## niobium oxyphosphate (Cc, monoclinic)
G0W0 with spin-orbit coupling results
calculated VBM–CBM gap: 5.62 eV

## CaB5C (P4mm)
DFT-PBEsol results
calculated VBM–CBM gap: 0.00 eV

## GaPd2Sr (P63/mmc, hexagonal)
DFT (r2SCAN) results
calculated VBM–CBM gap: 0.00 eV

## OsTc2 (P63/mmc, hexagonal)
DFT (r2SCAN) results
calculated VBM–CBM gap: 0.00 eV

## Li5TaO5 (C2/m)
DD-r2SCANH with spin-orbit coupling results
calculated VBM–CBM gap: 6.86 eV

## Li3NHBr (R3m, rhombohedral)
DFT (r2SCAN) results
calculated VBM–CBM gap: 3.78 eV

## VSbO4 (Cc), start: r²SCAN
GW (G0W0 from r2SCAN) results
calculated VBM–CBM gap: 2.81 eV

## Be3MgGe2O8 (P3, trigonal)
hybrid DFT (HSE06) results
calculated VBM–CBM gap: 4.88 eV

## ThLaB2N2 (P21/m, monoclinic)
DFT (r2SCAN) results
calculated VBM–CBM gap: 0.00 eV

## Ti2LiN3 (Cmcm, orthorhombic)
r2SCAN+rVV10 results
calculated VBM–CBM gap: 0.11 eV

## PbPtF4 (I4/mcm)
hybrid DFT (HSE06) results
calculated VBM–CBM gap: 3.58 eV

## Ni2Y3 (C2/m, monoclinic)
DFT (r2SCAN) results
calculated VBM–CBM gap: 0.00 eV